{"formula": "KNiUS4", "sg": "#11", "xc": "r2SCAN", "unsigned quadrupole coupling constant (QCC) of Ni [MHz]": 24.7, "highest pure quadrupole resonance frequency of nickel [MHz]": 12.7}
{"formula": "Ag2GaSnTe4", "sg": "#42", "xc": "r2SCAN+rVV10", "Fermi-level DOS including spin-orbit effects [per eV per atom]": 0.24}